First-principles data

Within HISS, substitutional N on an O site with added H near the amorphous HfO2/amorphous In3GaZn2O8 interface (2.6 Å into the amorphous In3GaZn2O8 from interface 1) (remark: one site in one model; a metastable level in HSE06; the passivant doesn't stay bonded at the defect; the same calculation in HSE06 missed its lab check) is found to have a (+1/0) charge transition level above the a-In3GaZn2O8 VBM of 1.35 eV.